Computed values

| crystal | space group | functional | remark | ΔH_f [eV per atom] | lab value |
|---|---|---|---|---|---|
| AlCHfN | R3m | DFT (r2SCAN) | - | -0.99 | - |
| wurtzite AlAs | P63mc | DFT (r2SCAN) | - | -0.63 | AlAs (F-43m): formation enthalpy = -27 kcal/mol, or -0.585 eV/atom |
| ordered CuI0.25Cl0.75 | P-43m | PET-OMAD-S (machine-learned potential) | - | -0.35 | - |
| PtRhRu2 | P4mm | DFT-PBE | - | 0.00 | - |
| ordered Hf0.25Zr0.75N | I4/mmm | DFT-PBE | - | -1.76 | - |
| C2CaK2O6 | R-3m | DFT (r2SCAN) | - | -2.20 | - |
| Ba2BeN2 | I4/mmm | DFT (r2SCAN) | doubtful | -0.91 | - |
| GeLi2N2 | I4/mmm | DFT-PBEsol | - | -0.17 | - |